formula	space group	case	method	remark	result
Bi1 La2 Pd2(100) surface	P4/mbm	outermost layer La, subsurface Pd	r2SCAN+rVV10	-	specific surface energy 1.26 J m-2
Mg3Te2Se	Cc	interstitial Se, in the growth that favours it most	r2SCAN+rVV10 with HSE06 band edges	-	defect formation energy at mid-gap 2.00 eV
Bi1 Cu1 O8 W2	P$\bar{1}$	H$_{\mathrm{i}}$	r2SCAN with HSE06 band edges	-	unpaired-spin count for q = +1 0.00; unpaired-spin count for q = 0 1; unpaired-spin count for q = -1 0.00
Ge2 O7 Sr1 Zr1(100) surface	C2	outermost layer GeO, subsurface O, from the bulk band edges	r2SCAN meta-GGA	-	ionization potential 8.05 eV
Ba1 O4 Sr2 Zn1(130) surface	Cmcm	outermost layer half a layer of Zn, subsurface Ba	r2SCAN meta-GGA	-	computed band gap at the surface 2.83 eV
N-Nb2O5	C2/m	(20-1) surface, ending in O (out of NbO) over Nb (out of NbO2), 2 O (out of NbO2), Nb (out of NbO) and 2 O	r2SCAN meta-GGA	-	outward relaxation of surface O atoms relative to the slab center 0.03 Å
Ca2 O6 Pt1 Sn1	P2$_1$/c	H$_{\mathrm{i}}$	r2SCAN with HSE06 band edges	-	unpaired-spin count for q = +1 0.00; unpaired-spin count for q = 0 1; unpaired-spin count for q = -1 0.00
K3 O3 S1 V1	P2$_1$/m	O$_{\mathrm{S}}$, in the growth environment that most promotes this defect	r2SCAN with HSE06 band edges	-	defect formation energy at mid-gap 0.24 eV
bixbyite In$_2$O$_3$	Ia$\bar{3}$	La$_{\mathrm{In}}$, 24d site (0.28, 0, 0.25)	r2SCAN with HSE06 band edges	-	0–0 transition energy for electron capture starting from charge state +1 2.09 eV; Franck–Condon shift for electron capture at charge +1 0.74 eV; ⟨ħω⟩ (e⁻ capture, initial q = +1) 48 meV; lower bound to the Huang-Rhys S factor for electron capture at a centre in charge state +1 15.4; classical barrier height E$_b$ for radiationless electron capture at defect charge +1 0.61 eV; luminescence band maximum for radiative capture of an electron by the defect with charge +1 1.35 eV
Br6 Ca1 Rb4(11$\bar{2}$0) surface	R$\bar{3}$c	outermost layer 2 Rb, subsurface 2 Br, from the bulk band edges	HSE06 hybrid DFT	-	electron affinity χ 1.01 eV
Ni3 Ta1	P2$_1$/m	-	r2SCAN meta-GGA	-	formation energy per atom -0.34 eV per atom
beta-AgVO3	Cm	C on O's site, site 2a at 0.43 0 0.85	r2SCAN with HSE06 band edges	-	unpaired-spin count for q = -2 0.00
Ti2Bi	I4/mmm	(103) surface, ending in half a plane of Ti over Ti and Bi	r2SCAN meta-GGA	-	Ti magnetic moment (topmost sites, within atomic spheres) 0.71 μ_B
ordered GeTe$_{0.75}$Se$_{0.25}$	R3m	Vac$_{\mathrm{Te}}$ (q = 0), under tellurium-rich conditions	r2SCAN+rVV10	-	energy of formation 1.81 eV
post-aragonite BaCO$_3$	-	O$_{\mathrm{i}}$	r2SCAN with HSE06 band edges	further charges may be stable	unpaired-spin count for q = 0 0.00; unpaired-spin count for q = -1 1; unpaired-spin count for q = -2 0.00
B1 Na1 O8 S2	P2/c	Ca$_{\mathrm{Na}}$	r2SCAN with HSE06 band edges	-	trap level E$_t$ − E$_v$ (1-/1+) 4.83 eV; trap depth E$_c$ − E$_t$ (1-/1+) 3.41 eV